{"compound": "double perovskite Sr2AlTaO6", "space_group": "#225", "method": "SevenNet-0+D3(BJ) (machine-learned potential)", "heat of formation [eV atom⁻¹]": -3.2}